Relaxed structures from a DFT study of W substituting for Al at the Σ9 (221)[1-10] symmetric tilt grain boundary in CsCl-type RuAl

They can include metastable forms and reference structures, such as a clean host or a free molecule. Learned potentials proposed many of the starting structures, and made any amorphous part.

A slab (Al71Ru72W, net moment 5.7 μB), relaxed in r2SCAN with the first 21 atoms held:
144
Lattice="6.328 6.328 0 -6.328 6.328 0 0 0 36.23" pbc="T T F"
Al -2.109 6.254 15.664
Al 2.109 6.254 15.664
Al 0 12.582 15.664
Ru -4.219 7.867 16.067
Ru 0 7.867 16.067
Ru 4.219 7.867 16.067
Ru -2.109 4.2 17.331
Ru 2.109 4.2 17.331
Al -4.219 5.71 17.33
Al 0 5.71 17.33
Al 4.219 5.71 17.33
Ru 0 10.528 17.331
Al 0 2.807 17.37
Al -2.109 9.135 17.37
Al 2.109 9.135 17.37
Ru -4.219 7.859 18.601
Ru 0 7.859 18.601
Ru 4.219 7.859 18.601
Al -2.109 6.256 18.995
Al 2.109 6.256 18.995
Al 0 12.584 18.995
Ru -4.219 4.868 6.308
Ru 0.01 5.003 6.482
Ru 4.207 5.001 6.482
Al 2.11 6.476 6.702
Al -6.254 6.351 6.815
Al -2.185 6.351 6.814
Ru -4.219 7.732 7.261
Ru 0.004 7.69 7.251
Ru 4.214 7.692 7.251
W 2.108 9.184 7.742
Al 0.013 2.72 7.77
Al -2.122 9.047 7.77
Ru 2.11 4.249 8.015
Ru -2.057 4.177 8.116
Ru -0.054 10.504 8.116
Al -4.219 5.631 8.725
Al 0.004 5.651 8.843
Al 4.214 5.653 8.842
Ru 2.109 7.033 9.235
Ru 0.013 0.675 9.275
Ru -2.122 7.003 9.275
Al -2.085 2.095 9.74
Al 2.11 2.124 9.724
Al -0.025 8.423 9.741
Ru 0.006 3.493 10.205
Ru -2.115 9.822 10.204
Ru 2.109 9.829 10.179
Al -2.093 4.886 10.692
Al 2.109 4.875 10.67
Al -0.016 11.214 10.692
Ru -4.218 6.302 11.186
Ru 0.009 6.324 11.225
Ru 4.21 6.324 11.224
Al 0.002 1.43 11.775
Al -2.111 7.758 11.775
Al 2.109 7.754 11.764
Ru -2.124 2.813 12.221
Ru 2.109 2.808 12.229
Ru 0.014 9.141 12.221
Al -0.004 4.178 12.684
Al -2.106 10.507 12.684
Al 2.109 10.525 12.712
Ru -2.107 5.633 13.172
Ru 2.108 5.627 13.166
Ru -0.003 11.961 13.172
Al -4.218 7.002 13.632
Al 0.002 7.01 13.647
Al 4.216 7.009 13.646
Ru 0.001 2.109 14.4
Ru -2.108 8.437 14.4
Ru 2.111 8.434 14.397
Al -2.109 3.612 14.672
Al 2.11 3.611 14.673
Al 0.001 9.94 14.672
Ru -4.218 4.898 15.146
Ru 0.001 4.896 15.14
Ru 4.219 4.896 15.14
Ru -4.218 4.89 19.518
Ru 0 4.89 19.518
Ru 4.219 4.89 19.518
Al -2.109 3.608 19.982
Al 2.109 3.607 19.982
Al 0 9.936 19.982
Ru 0 2.097 20.279
Ru -2.109 8.425 20.279
Ru 2.109 8.425 20.279
Al -4.219 6.988 21.029
Al 0 6.988 21.029
Al 4.218 6.988 21.029
Ru -2.11 5.624 21.489
Ru 2.109 5.624 21.489
Ru -0.001 11.952 21.489
Al 0 4.188 21.976
Al -2.11 10.516 21.976
Al 2.109 10.516 21.975
Ru -2.109 2.798 22.42
Ru 2.109 2.798 22.42
Ru 0 9.126 22.42
Al 0 1.427 22.899
Al -2.109 7.755 22.899
Al 2.109 7.755 22.899
Ru -4.219 6.322 23.477
Ru -0.001 6.322 23.477
Ru 4.218 6.322 23.477
Al -2.109 4.882 23.955
Al 2.109 4.882 23.955
Al 0 11.21 23.955
Ru 0 3.507 24.444
Ru -2.109 9.835 24.444
Ru 2.11 9.835 24.444
Al -2.109 2.123 24.914
Al 2.11 2.123 24.914
Al 0 8.451 24.914
Ru 0.001 0.68 25.411
Ru -2.109 7.008 25.411
Ru 2.11 7.008 25.411
Al -4.218 5.586 25.973
Al 0 5.586 25.973
Al 4.219 5.586 25.973
Ru -2.109 4.217 26.448
Ru 2.109 4.217 26.448
Ru 0 10.545 26.448
Al 0 2.788 26.904
Al -2.109 9.116 26.904
Al 2.109 9.116 26.904
Ru -4.219 7.711 27.359
Ru 0 7.711 27.359
Ru 4.219 7.711 27.359
Al 0 0.001 27.902
Al -2.11 6.329 27.902
Al 2.109 6.328 27.902
Ru -4.219 4.895 28.494
Ru 0 4.895 28.494
Ru 4.218 4.895 28.494
Al -2.109 3.473 28.87
Al 2.109 3.473 28.87
Al 0 9.801 28.87
Ru 0 2.109 29.372
Ru -2.109 8.437 29.372
Ru 2.11 8.437 29.372
Al -4.219 7.091 29.735
Al 0 7.091 29.735
Al 4.218 7.091 29.735

A slab (Al71Ru72W, net moment 8.2 μB), relaxed in r2SCAN with the first 21 atoms held:
144
Lattice="6.328 6.328 0 -6.328 6.328 0 0 0 36.23" pbc="T T F"
Al -2.109 6.254 15.664
Al 2.109 6.254 15.664
Al 0 12.582 15.664
Ru -4.219 7.867 16.067
Ru 0 7.867 16.067
Ru 4.219 7.867 16.067
Ru -2.109 4.2 17.331
Ru 2.109 4.2 17.331
Al -4.219 5.71 17.33
Al 0 5.71 17.33
Al 4.219 5.71 17.33
Ru 0 10.528 17.331
Al 0 2.807 17.37
Al -2.109 9.135 17.37
Al 2.109 9.135 17.37
Ru -4.219 7.859 18.601
Ru 0 7.859 18.601
Ru 4.219 7.859 18.601
Al -2.109 6.256 18.995
Al 2.109 6.256 18.995
Al 0 12.584 18.995
Ru -4.22 4.967 6.488
Ru -0.001 4.967 6.488
Ru 4.218 4.967 6.488
Al -0.001 0.103 6.808
Al -2.11 6.431 6.808
Al 2.108 6.43 6.808
Ru -4.22 7.699 7.258
Ru -0.001 7.699 7.258
Ru 4.217 7.698 7.258
Al -0.001 2.72 7.772
Al -2.111 9.048 7.772
Al 2.108 9.048 7.772
Ru -2.111 4.199 8.024
Ru 2.108 4.199 8.024
Ru -0.002 10.527 8.024
Al -4.22 5.65 8.838
Al -0.001 5.65 8.838
Al 4.217 5.65 8.838
Ru -0.001 0.684 9.279
Ru -2.11 7.012 9.279
Ru 2.109 7.012 9.279
Al -2.11 2.109 9.739
Al 2.108 2.11 9.739
Al -0.001 8.437 9.739
Ru -0.001 3.494 10.201
Ru -2.11 9.822 10.201
Ru 2.109 9.822 10.201
Al -2.11 4.874 10.67
Al 2.109 4.873 10.669
Al 0 11.201 10.67
Ru -4.219 6.319 11.228
Ru 0 6.319 11.228
Ru 4.219 6.319 11.228
Al 0 1.436 11.774
Al -2.11 7.764 11.774
Al 2.109 7.764 11.774
Ru -2.11 2.812 12.232
Ru 2.109 2.812 12.232
Ru -0.001 9.14 12.232
Al -0.001 4.18 12.684
Al -2.11 10.508 12.684
Al 2.109 10.508 12.684
Ru -2.11 5.631 13.167
Ru 2.108 5.631 13.167
Ru -0.001 11.959 13.167
Al -4.219 7.009 13.649
Al 0 7.009 13.649
Al 4.218 7.009 13.649
Ru 0.001 2.11 14.4
Ru -2.109 8.438 14.4
Ru 2.11 8.438 14.4
Al -2.109 3.613 14.674
Al 2.11 3.612 14.673
Al 0.001 9.941 14.674
Ru -4.218 4.896 15.14
Ru 0 4.896 15.14
Ru 4.219 4.896 15.141
Ru -4.219 4.89 19.518
Ru -0.001 4.89 19.518
Ru 4.219 4.89 19.518
Al -2.109 3.608 19.985
Al 2.109 3.608 19.98
Al 0 9.936 19.985
Ru -0.002 2.098 20.277
Ru -2.108 8.426 20.277
Ru 2.109 8.425 20.277
Al -4.219 6.991 21.028
Al -0.001 6.99 21.031
Al 4.219 6.99 21.031
Ru -2.11 5.626 21.488
Ru 2.109 5.625 21.486
Ru -0.001 11.953 21.488
Al -0.001 4.19 21.976
Al -2.109 10.518 21.977
Al 2.109 10.51 21.977
Ru -2.108 2.797 22.424
Ru 2.109 2.801 22.415
Ru -0.002 9.125 22.423
Al 0 1.424 22.905
Al -2.11 7.752 22.905
Al 2.109 7.757 22.894
Ru -4.219 6.313 23.468
Ru 0.006 6.325 23.479
Ru 4.212 6.325 23.48
Al 2.108 4.892 23.948
Al -2.11 4.885 23.952
Al -0.001 11.213 23.951
Ru 0.005 3.509 24.444
Ru -2.115 9.837 24.444
Ru 2.109 9.826 24.452
Al -2.111 2.122 24.921
Al -4.219 8.422 24.894
Al 0.001 8.449 24.92
Ru -0.005 0.683 25.423
Ru -2.105 7.011 25.423
Ru 2.109 6.997 25.474
Al -4.219 5.609 25.968
Al -0.01 5.592 25.955
Al 4.228 5.592 25.956
Ru 2.109 4.202 26.429
Ru -0.002 10.545 26.449
Ru -2.107 4.218 26.45
Al 0.005 2.796 26.891
Al -2.114 9.125 26.891
Al 2.109 9.145 26.917
Ru -0.015 7.714 27.382
Ru 4.233 7.714 27.383
Ru -4.218 7.758 27.366
Al 0.013 0.015 27.912
Al -2.122 6.343 27.913
W 2.108 6.296 27.999
Ru -4.219 4.945 28.481
Ru -0.007 4.887 28.466
Ru 4.225 4.887 28.466
Al -2.152 3.487 28.885
Al 0.042 9.816 28.883
Al 2.109 3.529 28.954
Ru -0.035 2.14 29.357
Ru 2.109 8.425 29.383
Ru -2.074 8.469 29.357
Al -4.219 7.155 29.747
Al 0.017 7.04 29.788
Al 4.2 7.041 29.789
